Within r2SCAN+D4, the (100) facet of ordered Ga<sub>0.2</sub>Al<sub>0.8</sub>As (space group I-4m2) (8.0-Å-thick slab) is found to have a surface formation energy of 0.94 J m-2.

Within MACE-MPA-0 (machine-learned potential), the (100) surface of BaCu2P2 (space group P4/nmm) (6.3 Å film) is found to have a surface formation energy of 0.61 J m-2.

Within DFT-HSE06, the v<sub>Al</sub> (q = 0) defect (site 1 of 3) in Ca<sub>2</sub>PdZn<sub>3</sub>Al<sub>4</sub> (space group P-4m2) (30-atom simulation cell, with respect to the elemental phases) (remark: doubtful: it includes the strain energy of another functional's geometry) is found to have an E<sub>form</sub> of 1.62 eV.

The (11-20) facet of CdZn<sub>4</sub>Se<sub>2</sub>Te<sub>3</sub> (space group R3m) (6.3-Å-thick slab) was studied in DFT-r2SCAN, where its surface formation energy equals 0.29 J m-2.

The Cu<sub>Mn</sub> defect in cubic perovskite TlMnCl<sub>3</sub> (space group Pm-3m) (1 in every 6 substituted) was studied in DFT-r2SCAN, where its total magnetization of the cell equals 4 μB and its highest spin moment of any atom equals 4.472 μB.

The (110) facet of stetindite (CeSiO<sub>4</sub>) (4.9-Å-thick slab) was studied in DFT-HSE06, where its calculated band-gap energy equals 3.38 eV.

Within MACE-MPA-0 (machine-learned potential), the Bi<sub>Sb</sub> defect in Ga<sub>5</sub>AlAs<sub>5</sub>Sb (space group Cm) (1 in every 4 substituted) is found to have a ΔE<sub>sub</sub> of 0.65 eV.

SnZrBr<sub>6</sub> (space group R-3) was studied in DFT-PBEsol, where its incompressibility equals 17 GPa.

The N<sub>O</sub> defect (site 3 of 3) in Mg<sub>3</sub>Pb<sub>3</sub>P<sub>2</sub>TeO<sub>14</sub> (space group P321) (1 in every 28 substituted) was studied in DFT-PBEsol, where its ΔE<sub>sub</sub> equals 4.93 eV.

The (110) facet of Y<sub>5</sub>RuAg<sub>4</sub> (space group P4/mmm) (9.9-Å-thick slab) was studied in DFT-HSE06, where its WF equals 3.33 eV.

Ba3Be3AsP2H3 (space group R3) was studied in DFT-HSE06, where its atomic volume equals 17.5 A^3/atom.

The (001) facet of Ga<sub>3</sub>P<sub>2</sub>As (space group C2/m) (10.0-Å-thick slab) was studied in DFT-PBEsol, where its calculated band-gap energy equals 0.00 eV.